| compound | case | theory | remark | result |
|---|---|---|---|---|
| Si(100)-(2×1), with one Cl on each dimer atom | etch step (*Ge)2(*SiCl)SiCl + HCl(g) → (*Ge)(*SiCl)SiCl2 + *GeH (HCl breaking the Si-Ge back bond; Ge in place of two of the site's Si neighbours), 1.18 nm² cell | HSE06-D3(BJ)//r2SCAN+rVV10 | its k-points omit Γ, so the gap may be too wide | computed band gap of the thin slab before the reaction step, including surface states 1.95 eV; vacuum-aligned HOMO level of the starting slab -6.48 eV; energy of the lowest unoccupied state of the initial slab, referenced to vacuum -4.54 eV; computed band gap of the thin slab at the transition state, including surface states 1.94 eV; computed HOMO–LUMO gap of the thin slab with the reaction products adsorbed, including surface states 2.03 eV |
| α-cristobalite SiO2(101) with 4.9 F per nm² | etch step (*O)SiF3 + H(g) → *OH + SiF3(g) (H• breaking the last Si-O back bond, from the O side; once the site has reacted with 2 HF), 1.63 nm² cell | HSE06-D3(BJ)//r2SCAN+rVV10 | - | computed band gap of the thin slab before the reaction step, including surface states 8.10 eV; vacuum-aligned HOMO level of the starting slab -10.12 eV; energy of the lowest unoccupied state of the initial slab, referenced to vacuum -2.02 eV; computed band gap of the thin slab at the transition state, including surface states 3.24 eV; computed electronic gap of the thin product slab (surface states included, no gas-phase products present) 8.05 eV; vacuum-referenced energy of the slab's highest occupied state after reaction and desorption of any volatile product -10 eV |